DFT results

According to ωB97X-D3(BJ), gaseous SiCl3(NSi2H6)⁻ (doublet, anion of: trichloro(disilylamino)silane) has a largest Cl-Si-N angle (at the central atom) of 106 degrees.